First-principles data

crystal	functional	remark	ZPE-uncorrected reaction energy (electronic energies only) [eV]	ΔG at 200 °C with each gas at 1 bar [eV]	ΔG at 300 °C with each gas at 1 bar [eV]	ΔG at 400 °C with each gas at 1 bar [eV]
the reaction WF6(g) + 7/4 Si2H6(g) → WSi2(s) + 3/2 SiF4(g) + 21/4 H2(g)	rev-vdW-DF2	this method missed its lab check, putting depositions too far uphill	-6.52	-8.51	-8.89	-9.27